DFT results

When tetragonal PbMg2GeSb4 [I-4] is calculated with BLYP, the mean atomic volume is 37 Å³ per atom.
We ran DFT-PBEsol on monoclinic MoInO4F [C2/m] (pressure: 1.5 GPa) and found that its computed band gap is 3.9 eV.
When rhombohedral GaAuO2 [R-3m] is calculated with DFT-PBEsol, the formation energy is -1.2 eV/atom.
We ran DFT-PBEsol on orthorhombic CrTi2 [Cmcm] (uniaxial strain ε = -2.4% along [010]) and found that its lowest optical phonon frequency at Γ (imaginary shown as negative) is 101.0 cm⁻¹.
When orthorhombic B5N3PAs [Imm2] (pressure: 8 GPa) is calculated with DFT-r2SCAN, the lowest optical phonon frequency at Γ (imaginary shown as negative) is 181.3 cm⁻¹.
When rhombohedral ZrSi3CGe3 [R3m] is calculated with DFT-r2SCAN, the ρ is 4.232 g/cm^3, the average nearest-neighbor distance is 2.238 angstrom, the cell parameter a is 3.838 angstrom, the c-axis lattice parameter is 37.41 angstrom and the mean Zr-site bond distance (CN = 3) is 2.257 angstrom.
When Pt2Mo-type Ni2V [Immm] is calculated with OFR2, the computed band gap is 0.0 eV.
When trigonal InSrP [P3m1] is calculated with DFT-r2SCAN, the directionally averaged hole effective mass (harmonic mean) is 0.228 mₑ.
When L12 Ni3Pt (ε_biax = -1% in the (110) plane) is calculated with DFT-HSE06 (remark: doubtful: the cell isn't fully relaxed), the computed band gap is 0.0 eV.
When orthorhombic AuPtAg10 [Fmmm] is calculated with DFT-r2SCAN, the mean atomic volume is 17 Å³ per atom.
When trigonal Sc2O [P-3m1] is calculated with SevenNet-l3i5 (machine-learned potential), the lowest optical phonon frequency at Γ (imaginary shown as negative) is 163.3 cm⁻¹.
When monoclinic strontium orthogermanate [P2_1/m] (pressure: 2 GPa) is calculated with WC, the mean atomic volume is 15 Å³ per atom.
When tetragonal NiMgO2 [I4_1/amd] ((001)-plane biaxial strain: +2%, cell clamped out of plane) is calculated with DFT-r2SCAN (remark: not the ground state), the total magnetic moment per atom is 0.5 μB per atom.
When TaCuAl [P-62m] is calculated with r2SCAN+rVV10, the formation energy is -0.1 eV/atom.
We ran PET-OMat-S (machine-learned potential) on trigonal Ge3SeTe2 [P3m1] (ε_biax = +2.4% in the (0001) plane) and found that its ΔE vs. the undeformed cell is 6.474 meV/atom and its ⟨σ∥⟩ (tension positive) is 1.679 GPa.
When chalcopyrite silver gallium sulfide (uniaxial strain ε = +2.4% along [110]) is calculated with DD-r2SCANH, the computed band gap is 2.6 eV. Measurements on unstrained AgGaS2 (chalcopyrite, I-42d) find a band gap of 2.73 eV (300 K).